Calculated properties

- ZrTiO4 [I-4m2], +1% biaxial strain in the (001) plane: PBEsol+D3(BJ)-ATM volume 12.7 Å³/atom
- MgZn2Se3 [P3m1, no. 156]: GW (G₀W₀@PBE) computed band gap 2.43 eV
- ordered W0.75Mo0.25Se2 [P-6m2, no. 187], at 4 GPa: GFN1-xTB (tight binding) hole mass (harmonic mean over directions) 0.517 m_e
- half-Heusler LuPtBi: DFT-PBEsol bulk modulus 104 GPa